Simulation summary

formula; case; method; remark; result
(101)-oriented alpha-cristobalite SiO₂ with 4.9 Q3 Si-OH surface sites per nm²; those unreacted O-H bonds that were held in place (6 per cell) around the step O-H* + Ir(MeCp)(chd) → O-Ir(chd)* + MeCpH (chd = 1,3-cyclohexadiene), 1.6 nm² surface cell; finite-field PBEsol; "not checked against measurements; the product may have lower forms; each bond is taken as a local mode"; total IR intensity of their stretching modes after the reaction step (electric field normal to the surface) 58 km/mol
β-Si₃N₄(0001) with NH₂ and NH coverages of 6.0 and 6.0 nm⁻²; those unreacted N-H bonds that were held in place (23 per cell) around the step N-H* + SiMe3Cl → N-SiMe3* + HCl, 1.5 nm² surface cell; finite-field PBEsol; "not checked against measurements; each bond is taken as a local mode"; ΣI_IR of their stretches (before the step, E ∥ surface normal) 241 km/mol
hydroxylated monoclinic HfO2(-111), with 2.3 terminal OH and 2.3 bridging OH per nm²; those unreacted O-H bonds that were held in place (4 per cell) around the step O-H* + InMe3 → O-InMe2* + CH4, 1.3 nm² cell; finite-field PBEsol; "not checked against measurements; another conformer than in r2SCAN+rVV10; noisy force constants; the product may have lower forms; each bond is taken as a local mode"; total IR intensity of their stretching modes after the reaction step (electric field normal to the surface) 75 km/mol
Si₀.₅Ge₀.₅(100) surface with OH on the dimer Si and H on the dimer Ge, in a zigzag pattern along each row; those unreacted O-H bonds that were held in place (1 per cell) around the step O-H* + SiMe3(NMe2) → O-SiMe3* + HNMe2, 1.2 nm² surface cell; finite-field PBEsol; "not checked against measurements; one random arrangement of the alloy; each bond is taken as a local mode"; ΣI_IR of their stretches (before the step, E ∥ surface normal) 18 km/mol
Ge(100)-(2×1):H with one H bonded to each Ge of every dimer; those unreacted Ge-H bonds that were held in place (7 per cell) around the step Ge-H* + HfCl4 → Ge-Cl* + HfHCl3, 1.3 nm² surface cell; finite-field PBEsol; "not checked against measurements; each bond is taken as a local mode"; ΣI_IR of their stretches (before the step, E ∥ surface normal) 176 km/mol
Si(100)-(2×1):H with one H bonded to each Si of every dimer; those unreacted Si-H bonds that were held in place (7 per cell) around the step Si-H* + Hf(NEtMe)4 → Si-NEtMe* + HfH(NEtMe)3, 1.2 nm² surface cell; finite-field PBEsol; "not checked against measurements; the product may have lower forms; each bond is taken as a local mode"; total IR intensity of their stretching modes after the reaction step (electric field normal to the surface) 88 km/mol
InGaZnO₄ (amorphous, surface OH: 6.9 nm⁻²); those unreacted O-H bonds that were held in place (7 per cell) around the step O-AlMe(OiPr)* + H2O → O-Al(OH)(OiPr)* + CH4 (earlier: AlMe2(OiPr) monomer binds at O-H and loses Me as CH4), 1.2 nm² surface cell; finite-field PBEsol; "not checked against measurements; one small patch, and a learned potential made the glass; the product may have lower forms; each bond is taken as a local mode"; total IR intensity of their stretching modes after the reaction step (electric field normal to the surface) 58 km/mol
diamond(111) with each topmost C atom bonded to one H atom; those unreacted C-H bonds that were held in place (12 per cell) around the step C-H* + SiMe3(NMe2) → C-SiMe3* + HNMe2, 0.9 nm² surface cell; finite-field PBEsol; "not checked against measurements; each bond is taken as a local mode"; ΣI_IR of their stretches (before the step, E ∥ surface normal) 153 km/mol